Calculated properties

formula	system	method	remark	¹⁷O NMR quadrupolar coupling parameter C_Q [MHz]
amorphous InGaZnO4 (cooled at 3 K/ps)	O atom (bonded to 1 In and 2 Ga; 3.05 Å from the defect) at an O vacancy holding one H (charge -1; as H on metal; the missing O was bonded to 1 In, 1 Ga and 1 Zn; nearest metals In at 1.7 Å, Ga at 1.8 Å, Zn at 2.1 Å, Zn at 2.8 Å and Ga at 3.1 Å)	HSE06 on r2SCAN geometries	such values missed their lab check; a learned potential made the glass; metals trap two of the electrons, and in HSE06 such forms are almost never as stable as charge +1	5.09